PBEsol gives Mg2CdP2 (P-4m2) a mean atomic volume of 19.4 Å³ per atom.

PBE+D3 gives a sheet of InGaTe2 (remark: doubtful) an ionization potential (IP) of 5.35 eV.

revPBE+D3(BJ) gives a 2D slab of ordered AlSe0.5S0.5 (untwisted bilayer, Se facing a hollow of the other layer) (remark: doubtful) an ionization potential (IP) of 5.82 eV.

PBEsol predicts that In4AsPSb2 (P-42m) (1 + 1 superlattice) has a formation energy per atom of -0.10 eV atom⁻¹.